Calculated properties

Formula & System & Theory & Remark & Result \\
\hline
a-SiO2 (4.1 OH/nm²) & tricarbonyl(trimethylenemethane)ruthenium adsorbed on a full inhibitor layer of butanoic acid (bound by nPrCOOH + OH* → C4H7O2* + H2O; 3.4 per nm²), less one molecule per cell,, surface cell area 1.45 nm² & transition-state theory on ωB97M-V//r2SCAN+rVV10 & not checked against measurements; one patch of a glass that a learned potential made; the slab has a lower form; with estimated vibrations & Arrhenius activation energy for molecular desorption (250 °C) 0.55 eV; log10[k_des,mol (s⁻¹)] at 150 °C 11.0; log10[k_des,mol (s⁻¹)] at 250 °C 12.3 \\
bare Ru(0001) slab & tricarbonyl(1,3-cyclohexadiene)ruthenium adsorbed on a full inhibitor layer of pyridine (bound by pyridine → pyridine*; 2.5 per nm²), less one molecule per cell,, surface cell area 1.57 nm² & transition-state theory on r2SCAN+rVV10 & not checked against measurements; with estimated vibrations & Arrhenius activation energy for molecular desorption (250 °C) 4.04 eV; log10 A (s⁻¹), molecular desorption, 250 °C 20.9; log10[k_des,mol (s⁻¹)] at 150 °C -27.2; log10[k_des,mol (s⁻¹)] at 250 °C -18.0; log10[k_des,mol (s⁻¹)] at 350 °C -11.8 \\
a-Al2O3 (7.2 OH/nm²) & MoCl5 adsorbed on a full inhibitor layer of methanesulfonic acid (bound by MeSO3H + OH* → CH3SO3* + H2O; 3.6 per nm²), surface cell area 1.11 nm² & transition-state theory on r2SCAN+rVV10 & not checked against measurements; one patch of a glass that a learned potential made; the slab has a lower form; with estimated vibrations & Arrhenius activation energy for molecular desorption (400 °C) 1.05 eV; log10 A (s⁻¹), molecular desorption, 400 °C 19.4; log10[k_des,mol (s⁻¹)] at 250 °C 9.3; log10[k_des,mol (s⁻¹)] at 400 °C 11.5; log10[k_des,mol (s⁻¹)] at 550 °C 13.0 \\
non-crystalline Si3N4 with 4.3 surface NH2 and 4.3 surface NH per square nanometer & dichlorodimethylsilane adsorbed, surface cell area 1.16 nm² & transition-state theory on ωB97M-V//r2SCAN+rVV10 & not checked against measurements; one patch of a glass that a learned potential made; the slab has a lower form & Arrhenius activation energy for molecular desorption (250 °C) 0.57 eV; log10[k_des,mol (s⁻¹)] at 150 °C 10.6; log10[k_des,mol (s⁻¹)] at 250 °C 11.9; log10[k_des,mol (s⁻¹)] at 350 °C 12.7 \\
bare TiN(100) & H2O adsorbed on a full inhibitor layer of 3-hexyne (bound by hexyne → C6H9* + ½ H2; 2.8 per nm²), 1.78 nm² cell & transition-state theory on rev-vdW-DF2//r2SCAN+rVV10 & r2SCAN+rVV10 missed its lab check on layers' densities and losses & Arrhenius activation energy for molecular desorption (250 °C) 0.89 eV; log10[k_des,mol (s⁻¹)] at 150 °C 6.0; log10[k_des,mol (s⁻¹)] at 250 °C 8.0; log10[k_des,mol (s⁻¹)] at 350 °C 9.4; log10[k_des,mol (s⁻¹)] at 450 °C 10.4 \\
amorphous HfO2 with 6.7 OH per nm² & tricarbonyl(trimethylenemethane)ruthenium adsorbed on a full inhibitor layer of bis(dimethylamino)dimethylsilane (bound by SiMe2(NMe2)2 + H* → SiC4H12N* + C2H7N; 1.7 per nm²), less one molecule per cell,, 1.19 nm² cell & transition-state theory on HSE06-D3(BJ)//r2SCAN+rVV10 & not checked against measurements; one patch of a glass that a learned potential made; with estimated vibrations & Arrhenius activation energy for molecular desorption (250 °C) 1.04 eV; log10[k_des,mol (s⁻¹)] at 150 °C 4.7; log10[k_des,mol (s⁻¹)] at 250 °C 7.1; log10[k_des,mol (s⁻¹)] at 350 °C 8.7 \\